Calculated properties

[DFT (r2SCAN)] non-crystalline InGaZnO4 formed by cooling at 3 kelvin per picosecond, Zn atom (bonded to 4 O; to 5 O without the defect; 2.21 Å from the defect) at an O vacancy holding two H (charge 0; as two H on metals; the missing O was bonded to 2 In and 2 Zn; nearest metals In at 2.0 Å, Zn at 2.0 Å, Zn at 2.2 Å, In at 2.7 Å and Ga at 3.3 Å) (remark: not checked against measurements; a learned potential made the glass; with the core hole its sign may differ): initial-state ΔBE(Zn 1s) vs. the Zn mean in the defect-free film = 0.07 eV, initial-state Zn 1s core-level binding energy shift relative to the same atom in the defect-free structure = 0.51 eV
[DFT (r2SCAN)] a-InGaZnO (In:Ga:Zn = 5:1:6), Zn atom (bonded to 4 O; 2.40 Å from the defect) at interstitial H (charge -1; as a hydroxyl; nearest metals Zn at 2.3 Å, Zn at 2.4 Å, Zn at 2.5 Å, In at 2.5 Å and Zn at 2.8 Å) (remark: not checked against measurements; a learned potential made the glass; it may ionize in a larger cell; metals trap two of the electrons, and in HSE06 such forms are almost never as stable as charge +1; without the cell's charged background, about 0.2 eV higher per unit of positive charge; with the core hole its sign may differ): initial-state ΔBE(Zn 1s) vs. the Zn mean in the defect-free film = -0.25 eV, initial-state Zn 1s core-level binding energy shift relative to the same atom in the defect-free structure = -0.34 eV